Calculated properties

| Crystal | System | Functional | Remark | (+/0) donor level below the conduction band [eV] | (0/-) acceptor level below the conduction band [eV] | (+/0) donor level above the valence band [eV] | (0/-) acceptor level above the valence band [eV] |
|---|---|---|---|---|---|---|---|
| one N atom replacing one O atom in a-InGaZnO4 cooled at a rate of 3 K ps⁻¹ | site: O, original bonds: O–Ga 1.89 Å, O–Ga 1.89 Å, O–Ga 1.92 Å | DD-PBE0 | a learned potential made the glass; not checked against measurements, and a related check on crystals missed; a single hole may be bound too weakly; one site in one model; includes a lasting rearrangement of the glass | 0.87 | 1.47 | 2.61 | 2.01 |